* amorphous InGaZnO4 generated with a cooling rate of 270 K/ps, O atom (neighbours Zn at 1.90 Å (which has 4 O), Zn at 1.95 Å (4 O), In at 2.09 Å (5 O), Zn at 2.09 Å (5 O); 3.29 Å from the defect) at an O vacancy (charge 0; the missing O was bonded to 1 In, 1 Ga and 1 Zn; nearest metals Ga at 1.6 Å, In at 2.4 Å, Zn at 2.5 Å, Zn at 2.8 Å and In at 3.0 Å): r2SCAN with a full core hole (remark: such values missed their lab check; a learned potential made the glass; it may ionize in a larger cell) O K-edge XAS onset shift vs. the same atom in the defect-free structure -0.43 eV, centre-of-gravity shift of the O K-edge absorption spectrum with respect to the same atom in the defect-free cell 0.10 eV
* amorphous indium gallium zinc oxide with an atomic ratio of In:Ga:Zn = 1:4:1, O atom (neighbours Ga at 1.85 Å (which has 4 O), Ga at 1.91 Å (5 O), Ga at 2.05 Å (5 O); 2.34 Å from the defect) at an O vacancy (charge +2; the missing O was bonded to 1 In and 2 Ga; nearest metals Ga at 2.1 Å, Ga at 2.3 Å, Ga at 2.5 Å, In at 2.9 Å and Ga at 2.9 Å): LAK with a full core hole on r2SCAN geometries (remark: such values missed their lab check; a learned potential made the glass) O K-edge XAS onset shift vs. the same atom in the defect-free structure -0.62 eV, centre-of-gravity shift of the O K-edge absorption spectrum with respect to the same atom in the defect-free cell -0.30 eV